LDA gives α-Zr2N2S (-2.4% [0001] uniaxial strain) a theoretical smallest direct gap of 1.478 eV.